Simulation summary

Task: estimate the HSE12 result for CrNiCo4Al2 (R-3m).
Answer: calculated Eg 0.00 eV

Task: estimate the HSE06+D3(BJ) result for SeOCl2 (P2_1/m).
Answer: calculated Eg 4.04 eV

Q: What does HSE06 give for TiRhP (Pnma)?
A: The calculated Eg is 0.00 eV.

Task: estimate the HSE06 result for silicon disulfide (C2/c).
Answer: calculated Eg 2.78 eV

Task: estimate the r2SCAN result for La2AsTe (P6_3/mmc).
Answer: calculated Eg 0.00 eV

Task: estimate the HSE06 result for MnIn2SnO6 (R3) (+3% biaxial strain in the (10-10) plane).
Answer: calculated Eg 1.34 eV

Task: estimate the HSE06 result for Ca4H6BrCl (C2/m) (+3% uniaxial strain along [010]).
Answer: calculated Eg 2.63 eV

Q: What does mBEEF give for TaNi (Pm-3m)?
A: The calculated Eg is 0.00 eV.